Q: What does r²SCAN give for tetragonal ScFe2BP (space group I4mm)?
A: The interband ε2 (0.5 eV) is 40, the interband ε2 (0.75 eV) is 32, the interband ε2 (1 eV) is 28, the interband ε2 (1.25 eV) is 27, the interband ε2 (1.5 eV) is 23 and the interband ε2 (2 eV) is 18.